DFT results

Calculations on Sn2MgBaSe6 (C2/c) with r2SCAN+rVV10 yield a formation energy per atom of -1.0 eV per atom.
With r2SCAN+rVV10, we obtain for AlBiSe2F4 (Cmme) a formation energy per atom of -2.3 eV per atom.
With r2SCAN+rVV10, we obtain for ReHgCl6 (P-31c) a formation energy per atom of -0.9 eV per atom.
Calculations on GaCo5Fe2 (P4/mmm) with PBEsol yield a formation energy per atom of -0.1 eV per atom.
With r²SCAN, we obtain for MnYCaC2 (Pnma) a formation energy per atom of -0.2 eV per atom.
With r²SCAN, we obtain for Pd3BaSi5 (C2/m) a formation energy per atom of -0.5 eV per atom.
With r2SCAN+rVV10, we obtain for MoRuIn2Se6 (P1) a formation energy per atom of -0.6 eV per atom.
With r2SCAN+rVV10, we obtain for GeSiS (C2/c) a formation energy per atom of -0.3 eV per atom.
With r²SCAN, we obtain for AlAuMn2 (F-43m) a formation energy per atom of -0.3 eV per atom.
Calculations on NiCrC (Pnma) (nonmagnetic calculation) with r²SCAN yield a formation energy per atom of 0.1 eV per atom.
Calculations on Ti8Mg6N7 (P-3m1) with r²SCAN yield a formation energy per atom of -1.3 eV per atom.
With r2SCAN+U+rVV10, we obtain for Co2ClF3 (R-3m) a formation energy per atom of -1.9 eV per atom.